Computed values

Calculations on a free-standing (011) film of 8 cation layers cut from polar orthorhombic (Pca21) Hf0.5Zr0.5O2 (polar axis c, Hf and Zr in alternate planes, with 1 × (O added as a peroxide) on each face per 37 Å² cell, faces named by its polarization as cut) with r2SCAN+rVV10 (remark: not checked against measurements; the film left that phase as it relaxed, and what it became depends on the search) yield a ⟨d<sub>M</sub>–O⟩ for μ_3-O at the positive polar surface of 2.11 Å, a mean Bader charge q<sub>B</sub> of μ_3-O at the surface on the positive side of the polarization of -1.30 e, a mean bond length of peroxide O bound to 2 cations (at the polarization's positive face) of 2.21 Å and a mean Bader charge of peroxide O bound to 2 cations (at the polarization's positive face) of -0.69 e.
With r2SCAN+rVV10, we obtain for a t-HfO<sub>2</sub> (112) slab in vacuum (P42/nmc, 8 cation layers) (indexed on a 3.6 × 3.6 × 5.2 Å cell, at +3% biaxial strain, bare) (remark: not checked against measurements; it may have no barrier to the lower form; only metastable) a mean bond distance from surface O to its 3 nearest-neighbor cations of 2.11 Å and a mean Bader charge q<sub>B</sub> of μ_3-O at the surface of -1.33 e.
Calculations on the 6-cation-layer free-standing (0001) slab of hexagonal wurtzite ZnO (P63mc) (2×2 cell, with 1 × (OH⁻ added on the positive face and H⁺ added on the negative face) per 36 Å² cell) with r2SCAN+rVV10 (remark: not checked against measurements) yield an average bond length of 3-fold coordinated O at the negative polar surface of 1.88 Å, a mean QTAIM charge of O coordinated by 3 cations at the negative-polarization surface of -1.23 e, a mean bond length ⟨d⟩ between OH and its 3 cation neighbours on the face with negative bound charge of 2.04 Å and a ⟨q<sub>Bader</sub>⟩ for OH coordinated by 3 cations on the negative polar face of -0.63 e.